Simulation summary

formula  space group  method  result
TlScSe2  P63/mmc  r2SCAN  D_calc 6.40 g/cm^3; energy above the lowest-energy combination of other phases 24 meV/atom; E_coh 4.22 eV/atom
GeAsF7  R3m  rev-vdW-DF2  D_calc 2.80 g/cm^3; energy above the lowest-energy combination of other phases 18 meV/atom